Computed values

Task: estimate the PBEsol on HSE06 geometries result for a vacancy on the Si sublattice in β-silicon nitride (space group P63/m) (q = 0, S = 1, approx. Cs point group).
Answer: net unpaired spin on all nitrogen atoms combined 1.97 electrons and net unpaired spin on all silicon atoms combined 0.03 electrons